{"compound": "the reactant complex of the gas-phase protolysis IrCl(CO)3 + (CH3)2NNH2 → Ir(CH3N(CH3)NH)(CO)3 + HCl", "system": "singlet", "method": "ωB97X-D3(BJ)", "Ir-Cl distance (bond that the reaction breaks) [Å]": 2.38, "Ir-Cl Mayer bond order (bond that the reaction breaks)": 0.66, "H-N distance (bond that the reaction breaks) [Å]": 1.02, "H-N Mayer bond order (bond that the reaction breaks)": 0.97, "Ir-N distance (bond that the reaction forms) [Å]": 2.43, "Ir-N Mayer bond order (bond that the reaction forms)": 0.12}